Calculated properties

thermal ALD of NiAl on Al-terminated NiAl(100) using Ni(Me-amd)2 followed by Al(C2H5)3, doses: 10 Pa for 2 s then 100 Pa for 10 s, with 5 s purges, Me-amd: N,N'-dimethylacetamidinate by a mean-field microkinetic model on RPBE//rev-vdW-DF2 (worse than guessing on published processes) (remark: this model missed its lab check; growth from the precursor alone may be false; the precursor already loosens a ligand as it lands; the model has no sink for the precursor's carbon, so any that stays limits growth; unlimited, CVD-like growth from an endless supply of gas, off the film's composition, with solid C favoured; not yet steady) => net Al atom uptake per ALD cycle at 200 °C 24 atoms/nm², net Ni atom uptake per ALD cycle at 200 °C 980 atoms/nm², net Al atom uptake per ALD cycle at 300 °C 14 atoms/nm², net Ni atom uptake per ALD cycle at 300 °C 3100 atoms/nm²
Sc/P co-doped orthorhombic Pbcn HfO2 with 9.38% Sc and 9.38% P on the cation sites, fully relaxed Hf26Sc3P3O64 supercell, one special quasi-random structure by GGA-PBEsol (remark: not checked against measurements) => smallest pseudocubic lattice constant 4.859 angstrom, intermediate pseudocubic lattice constant 5.092 angstrom, longest pseudocubic lattice parameter 5.559 angstrom
GaN(10-10) slab whose top Ga atoms each carry one NH2 and whose top N atoms each carry one H, reaction NH2* + HCOOH → O2CH* + NH3 (surface group's replacement), cell area 0.99 nm² by RPBE//r²SCAN+rVV10 (remark: not checked against measurements) => reactant Ead (negative for exothermic adsorption) 0.10 eV, E_rxn (non-interacting reactants to non-interacting products) -0.34 eV, E(separated products) − E(separated reactants) at the best site found -0.48 eV, energy of reaction with all products still adsorbed, relative to the isolated reactants -0.24 eV, E_des of the gas-phase product -0.10 eV
Si in Fd-3m, interstitial Ca at the 30° Shockley partial, Burgers vector 1/6⟨112⟩, line along ⟨110⟩, glide plane (111), core structure: glide set, with its core atoms paired along the line, one defect per 15.4 Å of line by r²SCAN (remark: this method missed its lab check) => segregation energy to the dislocation with EF at VBM + 0.14 eV, sign chosen so that positive means attraction 2.57 eV, segregation energy to the dislocation with EF at VBM + 0.73 eV, sign chosen so that positive means attraction 2.41 eV
elementary step CH3CH2CH2* → CH3CH2CH* + H* on the Si-terminated ZrSi2(021) surface, axes c < a < b by harmonic transition-state theory on rev-vdW-DF2 (remark: this method missed its lab check on barriers) => log10 k_fwd (s⁻¹) at 200 °C 3.6, log10 k_fwd (s⁻¹) at 300 °C 5.3, log10 k_fwd (s⁻¹) at 400 °C 6.4, log10 kb (s⁻¹ per site, unit coverages) at 300 °C 6.9
*HCOOH → *HCOO + *H on CO*-precovered Ir(111), 3.9 CO* nm⁻², supercell area of 1.03 nm² by rev-vdW-DF2 (remark: this method missed its lab check on clean surfaces' barriers) => energy barrier for the surface reaction from the adsorbed initial state 0.47 eV, reverse Ea relative to isolated adsorbed products 0.90 eV, change in transition-state energy from the clean surface, with both energies relative to the gas 0.15 eV
N_O near the a-Al2O3/a-InGaZnO4 interface, within non-crystalline InGaZnO4, 2.7 Å from interface no. 2 by TASK (remark: one site in one model; the defect moves or rebonds away from this site; includes a wider rearrangement of the stack; an unsure charge correction; the same calculation in HSE06 missed its lab check) => thermodynamic charge-state transition energy (+4/-1) measured from the valence band top of amorphous InGaZnO4 1.06 eV
Rh(C2H4)2(acac) adsorbed on Rh(211) precovered with 1.7 acac per nm², 1.78 nm² cell, acac: acetylacetonate by optB88-vdW//rev-vdW-DF2 (remark: the same calculation in rev-vdW-DF2 missed its lab check on clean surfaces; it binds differently on the clean surface) => change in adsorption energy relative to the clean surface (positive = weaker binding) 1.15 eV
amorphous mixed oxide of indium, gallium and zinc in the atomic proportions 4:1:1, In atom (bonded to 5 O at 2.00 to 2.29 Å), pristine, quenched model 6 by HSE06 on r²SCAN geometries (remark: such values missed their lab check, which had only other elements; a learned potential made the glass) => ¹¹⁵In nuclear quadrupole coupling constant (C_Q) -379 MHz
a free-standing (001) film of 6 cation layers cut from tetragonal (P42/nmc) HfO2, indexed on a 3.6 × 3.6 × 5.2 Å cell, with 2 × (O replaced by 2 F) on each face per 25 Å² cell by LDA on r²SCAN+rVV10 geometries (remark: not checked against measurements; the bare film is only metastable; it may have no barrier to the lower form; only metastable) => E_sub per substitution of 2 F for one O on the pristine slab, using HF and producing H2O (negative when energetically favoured) -2.177 eV
AlN, Hg-for-Al substitution, charge 0, spin 1/2, about C3v symmetry, nucleus: Al with 4 N at 1.89 to 1.92 Å, 7.17 Å from the atom with the most spin by r²SCAN on HSE06 geometries (remark: the isotropic part lacks core polarization) => ²⁷Al isotropic hyperfine coupling constant 5.40 MHz, ²⁷Al anisotropic hyperfine constant b (A∥ = a + 2b) 1.09 MHz
fluorinated bixbyite Y2O3(111) (3.1 bridging F/nm²) after adsorption of 2.1 HF/nm², 1.94 nm² supercell by r²SCAN+rVV10 => vacuum level shift relative to the unmodified surface, referenced to the electrostatic potential deep in the slab -0.71 eV
YAG (Al5Y3O12), vanadium-for-Y substitution by HSE => nearest-neighbour distance dNN of V (neighbour: O), charge +2 1.87 angstrom, V displacement from the ideal lattice site, charge state +2 0.63 angstrom, nearest-neighbour distance dNN of V (neighbour: O), charge +1 1.97 angstrom, V displacement from the ideal lattice site, charge state +1 0.49 angstrom, nearest-neighbour distance dNN of V (neighbour: O), charge 0 2.12 angstrom, V displacement from the ideal lattice site, charge state 0 0.34 angstrom
CF2CCHCCF adsorbed on Al/Cu-terminated θ-CuAl2(101) by r²SCAN+rVV10//rev-vdW-DF2 (remark: the same calculation in rev-vdW-DF2 missed its lab check) => surface binding energy of the adsorbate, Eb (negative if bound) -4.16 eV, formation energy E_f with respect to gaseous HF, CH4 and H2 9.69 eV
magnesium- and zirconium-codoped wurtzite GaN, with 16.7% and 16.7% of cation sites occupied, respectively, (0001) film, biaxial strain ε = +2%, one Ga32Mg8Zr8N48 quasirandom cell, lowest-lying unconstrained +P to −P path found, 48 f.u. by r²SCAN+rVV10 => volume per cation site (TS) 24.99 Å3, c/a ratio in the transition-state geometry 1.532, calculated VBM–CBM gap (at the transition state) 2.0 eV
Ru(0001) with 1 ML of H in fcc sites, C atom (in a molecule with no bond to the surface; bonded to H and 2 C; one of 4 alike) of intact adsorbed benzotriazole, θ = 0.99 nm⁻² by r²SCAN+rVV10 => C–H bond length 1.08 angstrom, lower end of the C–C bond-length range 1.38 angstrom, largest bond length d(C–C) 1.40 angstrom, height above the topmost non-hydrogen atom of the adsorbate-free surface 3.8 angstrom